With HSE06, we obtain for Zn₂CuSr₂P₃ in #194 a theoretical lowest direct bandgap of 1.07 eV and a theoretical SOC-corrected band gap of 0.80 eV.
Calculations on Ni4Fe4PdS8 in F-43m with r2SCAN yield a Drude plasma frequency of 1.38 eV, a root mean square (RMS) electron velocity on the Fermi surface of 1.88 ×10⁵ m/s and a figure of merit ρ0λ of 52.3 ×10⁻¹⁶ Ω m².
With r2SCAN, we obtain for CsGeH₃ in #62 a nearest-neighbour bond length d(Ge–H) of 1.60 Å and a nearest-neighbour bond length d(Cs–H) of 3.12 Å.
Calculations on Na₄SeS in #141 with r2SCAN+rVV10 yield a formation energy from the elements of -1.26 eV atom⁻¹.